Calculated properties

aqueous cleavage of the Al-F bond of AlF2(H2O)3-F by F⁻, extra explicit waters: 3, etchant: 1 M, path: new group binds to the metal first by ωB97M-V/SMD//B3LYP-D4 (remark: this method missed its lab check; the change with temperature is unreliable; ωB97M-V's barriers on metals are below measured ones) -> Δ‡G at 80 °C (greatest increase from the reactants or any preceding local minimum) 46.5 kJ/mol, base-10 logarithm of the per-bond Eyring rate in s⁻¹ at 80 °C and an etchant concentration of 1 mol L⁻¹ 6.0
the aqueous cleavage of the Si-O bond of Si(OH)3-OSiH3 (a cluster model of SiO2) by HF2⁻, 2 further explicit waters, etchant at 1 mol/L, associative path by ωB97M-V/SMD//B3LYP-D4 (remark: this method missed its lab check; the change with temperature is unreliable) -> Δ‡G at 80 °C (greatest increase from the reactants or any preceding local minimum) 51.3 kJ/mol, base-10 logarithm of the per-bond Eyring rate in s⁻¹ at 80 °C and an etchant concentration of 1 mol L⁻¹ 5.3
OH⁻-mediated Al–O bond scission in the Al2O3 model cluster Al(OH)2(H2O)-OAl(OH)2(H2O) in water, explicit solvation by 3 extra waters, 1 molar etchant, hydrolytic mechanism by ωB97M-V/SMD//B3LYP-D4 (remark: this method missed its lab check; the change with temperature is unreliable; the metal has fewer neighbors than in many solids, so may react far more easily than its film; the metal may hold too few waters; ωB97M-V's barriers on metals are below measured ones; forms with a further bridge, which can be much lower, were left out) -> Δ‡G at 80 °C (greatest increase from the reactants or any preceding local minimum) 29.7 kJ/mol, base-10 logarithm of the per-bond Eyring rate in s⁻¹ at 80 °C and an etchant concentration of 1 mol L⁻¹ 8.5
the aqueous cleavage of the Ge-Ge bond of GeH(GeH3)2-GeH3 (a cluster model of germanium) by HF2⁻, 3 further explicit waters, etchant at 1 mol/L, direct path with no adduct by ωB97M-V/SMD//B3LYP-D4 (remark: this method missed its lab check; the change with temperature is unreliable; ωB97M-V's barriers for Ge and SiGe are far above those from measured etch rates) -> Δ‡G at 80 °C (greatest increase from the reactants or any preceding local minimum) 165.3 kJ/mol, base-10 logarithm of the per-bond Eyring rate in s⁻¹ at 80 °C and an etchant concentration of 1 mol L⁻¹ -11.6